First-principles data

With r2SCAN+rVV10, we obtain for ZrO₂ (polar orthorhombic Pca2₁) doped with Y on 12.5% of the cation sublattice and charge-balanced by vacancies on 3.12% of O sites ((001) thin film under 0% biaxial strain, one quasirandom Zr₂₈Y₄O₆₂ supercell) (remark: not checked against measurements; a more distorted form of the stress-free polar phase is lower) a calculated electronic band gap (counting any defect levels) of 3.87 eV.

Calculations on HfO₂ (polar orthorhombic Pca2₁) doped with Sc on 6.25% of the cation sublattice and charge-balanced by vacancies on 1.56% of O sites (film orientation (111), biaxial strain 0%, one Hf₃₀Sc₂O₆₃ SQS, switching path: uniform, via Pbcm, oxygen through the cation planes) with HSE06 on r2SCAN+rVV10 geometries yield a calculated electronic band gap (at the transition state) of 4.91 eV.

With HSE06 on r2SCAN+rVV10 geometries, we obtain for wurtzite ZnO with Li on 4.17% of the cation sites and Y on 4.17% of the cation sites (stress-free, one quasi-random Zn44Li2Y2O48 cell, lowest unconstrained path found for polarization reversal in 48 formula units) a calculated electronic band gap (at the transition state) of 2.70 eV.

Calculations on polar orthorhombic (Pca21) ZrO2 with N on 3.12% of the anion sites and compensating vacancies on 1.56% of the O sites ((111) film at 0% biaxial strain, Zr32O61N2 cell, uniform polarization reversal through the tetragonal structure) with HSE06 on r2SCAN+rVV10 geometries yield a calculated electronic band gap (at the transition state) of 4.74 eV.